DFT results

r2SCAN gives TlCr5Se8 in C2/m a net moment per magnetic atom from an unconstrained noncollinear calculation of 3.00 μ_B.

r2SCAN predicts that KNa2Zn3P3 in P63/mmc has a formation energy per atom of -0.57 eV per atom.

r2SCAN+rVV10 gives Tl2YCuTe3 in P63/mmc a net magnetic moment μ of 0.00 μB per atom.

r2SCAN predicts that CoNiSi in Pnma has a bulk modulus K of 227 GPa.

r2SCAN gives NdMgRh4 in F-43m a formation energy per atom of -0.49 eV per atom.

PBE gives SmOsSi3 in I4mm a density of 7.94 g/cm³, an energy above the convex hull of competing phases of 5 meV per atom and a density of states at the Fermi level of 0.37 per eV per atom.

r2SCAN+U predicts that NaU3O8 in R-3 has a bulk modulus K of 119 GPa.

r2SCAN gives CoGa3 in P42/mnm a calculated electronic band gap of 0.00 eV. Measurements on it find a band gap of 0 eV (tetragonal, a metal, no gap).